Simulation summary

compound & symmetry & case & theory & result \\
\hline
monoclinic Ag$_{6}$In & C2/m & on the lattice of Ag6Al & r2SCAN+SOC & DOS within ~0.2 eV of E$_{F}$ 0.262 states/eV per atom \\
cubic CoMn & Pm$\bar{3}$m & - & WC & net magnetization 2.00 μB/atom \\
HfZrO4 & I41/a & - & r²SCAN & theoretical direct band gap 4.913 eV \\
monoclinic Rb$_{2}$SnZn$_{2}$Te$_{4}$ & C2/m & - & LDA & hole effective mass (harmonic mean over directions) 0.509 mₑ \\